## monoclinic RbZn4(BO3)3 (space group P2/c), H_i
r2SCAN, against HSE06's band edges results
EC − ED: 1.22 eV
deepest defect level measured from the nearest band edge: 1.22 eV
EA − EV: 3.55 eV
H⁺ interstitial formation energy at the top of the valence band (chemical potential from H2 gas): -1.77 eV

## orthorhombic zinc tantalum nitride Zn2TaN3 (space group Cmc21), Cl_i
r2SCAN, against HSE06's band edges results
EC − ED: 1.89 eV
EA − EV: 1.75 eV
deepest defect level measured from the nearest band edge: 1.75 eV

## rhombohedral barium molybdenum oxide Ba3Mo2O9 (space group R-3c), Ag_i
r2SCAN, against HSE06's band edges results
EC − ED: 0.58 eV
deepest defect level measured from the nearest band edge: 1.17 eV
EA − EV: 3.63 eV

## hexagonal gallium sesquisulfide, Ni_Ga
r2SCAN, against HSE06's band edges results
EC − ED: 2.85 eV
EA − EV: 0.87 eV
deepest defect level measured from the nearest band edge: 0.87 eV

## 6H-SiC (space group P63mc), Cd on Si's site
r2SCAN, against HSE06's band edges results
EC − ED: 2.17 eV
EA − EV: 1.20 eV
deepest defect level measured from the nearest band edge: 1.26 eV

## monoclinic Cu2GeO3 (space group Cc), H_i
r2SCAN, against HSE06's band edges results
EC − ED: 0.41 eV
deepest defect level measured from the nearest band edge: 0.41 eV
EA − EV: 1.31 eV
formation energy of interstitial H⁺ with the Fermi level at the valence band maximum: 0.22 eV

## cubic magnesium mercury telluride Mg3HgTe4 (space group P-43m), Al_i
r2SCAN+rVV10, against HSE06's band edges results
EC − ED: 0.31 eV
EA − EV: 1.77 eV

## MgHgSi2As4 (space group I-4), interstitial Ag
a hydrogen-like model (on r2SCAN's band mass) results
remark: a hydrogen-like estimate
EC − ED: 0.01 eV
deepest defect level measured from the nearest band edge: 0.01 eV

## Ag3AsS4 (space group Pmn21), interstitial Ni
r2SCAN, against HSE06's band edges results
EC − ED: 0.41 eV
EA − EV: 1.31 eV
deepest defect level measured from the nearest band edge: 0.41 eV

## tetragonal BeCdGe2As4 (space group I-4), Li_i
a hydrogen-like model (on r2SCAN's band mass) results
remark: a hydrogen-like estimate
EC − ED: 0.01 eV
deepest defect level measured from the nearest band edge: 0.01 eV

## orthorhombic scandium sesquiselenide (space group Fddd), Mn_Sc
r2SCAN, against HSE06's band edges results
EC − ED: 1.26 eV
EA − EV: 0.67 eV
deepest defect level measured from the nearest band edge: 0.67 eV

## MgCdSi2As4 (space group I-4), Ni on Si's site
r2SCAN, against HSE06's band edges results
EC − ED: 1.59 eV
EA − EV: 0.54 eV
deepest defect level measured from the nearest band edge: 0.59 eV
peak emission energy Eem of the defect: 1.13 eV
classical capture barrier height in the configuration coordinate diagram: 1.98 eV

## HgGaSbTe (space group R3m), interstitial Cu
a hydrogen-like model (on r2SCAN+rVV10's band mass) results
remark: a hydrogen-like estimate
EC − ED: 0.00 eV
deepest defect level measured from the nearest band edge: 0.00 eV

## monoclinic indium aluminum nitride InAl3N4 (space group Cm), Pd_Al
r2SCAN, against HSE06's band edges results
EC − ED: 2.58 eV
EA − EV: 1.86 eV
deepest defect level measured from the nearest band edge: 1.65 eV

## triclinic lanthanum bismuth oxide La4Bi2O9 (space group P1), Se_i
r2SCAN, against HSE06's band edges results
EC − ED: 2.27 eV
EA − EV: 1.69 eV
deepest defect level measured from the nearest band edge: 1.69 eV

## monoclinic SiTeS (space group P21/c), Co_Si
r2SCAN+rVV10, against HSE06's band edges results
EC − ED: 2.43 eV
EA − EV: 1.04 eV
deepest defect level measured from the nearest band edge: 1.04 eV